Calculated properties

| Compound | Symmetry | Method | Result |
|---|---|---|---|
| Mn<sub>6</sub>Y<sub>2</sub>O<sub>9</sub> | C2/m | r²SCAN+U | crystallographic density D<sub>x</sub> 5.17 g/cm³; E<sub>hull</sub> (compound itself excluded from the hull) 62 meV per atom |
| In<sub>2</sub>PS | P2/m | r²SCAN | formation energy per atom -0.5 eV/atom |